[r²SCAN+rVV10] Ba6Bi2SbAs (P21/c): gap slope with pressure = 19.4 meV/GPa, calculated gap slope with log volume = -0.46 eV, calculated least direct gap slope with log volume = -0.46 eV, hydrostatic bulk modulus = 23.9 GPa
[r²SCAN+U] Sr3LaMnCrO8 (Amm2): gap slope with pressure = 5.7 meV/GPa, calculated gap slope with log volume = -0.83 eV, calculated least direct gap slope with log volume = -1.59 eV, log moment slope with log volume = 0.37, hydrostatic bulk modulus = 147 GPa
[r2SCAN meta-GGA] SrIrO4 (Cmc21): gap slope with pressure = -5.9 meV/GPa, calculated gap slope with log volume = 0.59 eV, calculated least direct gap slope with log volume = 1.27 eV, log moment slope with log volume = 0.05, hydrostatic bulk modulus = 101 GPa
[r²SCAN+rVV10] C7H15ClN2O4 (P1): gap slope with pressure = 61.1 meV/GPa, calculated gap slope with log volume = -1.06 eV, calculated least direct gap slope with log volume = -1.26 eV, hydrostatic bulk modulus = 17.3 GPa
[r²SCAN+U] monoclinic FeAsO4: gap slope with pressure = -3.1 meV/GPa, calculated gap slope with log volume = 0.25 eV, calculated least direct gap slope with log volume = 0.33 eV, log moment slope with log volume = 0.02, hydrostatic bulk modulus = 77.9 GPa
[r²SCAN+rVV10] C14H18Cl2N2 (C2): gap slope with pressure = -242 meV/GPa, calculated gap slope with log volume = 3.71 eV, calculated least direct gap slope with log volume = 1.98 eV, hydrostatic bulk modulus = 15.4 GPa
[r²SCAN+rVV10] ordered Mg0.5Cd0.5Te (Pm): gap slope with pressure = 93.7 meV/GPa, calculated gap slope with log volume = -2.12 eV, calculated least direct gap slope with log volume = -2.12 eV, hydrostatic bulk modulus = 22.7 GPa
[r2SCAN meta-GGA] Eu3NbO6 (P21/c): gap slope with pressure = 1.2 meV/GPa, calculated gap slope with log volume = -0.17 eV, calculated least direct gap slope with log volume = -0.22 eV, log moment slope with log volume = 0.01, hydrostatic bulk modulus = 138 GPa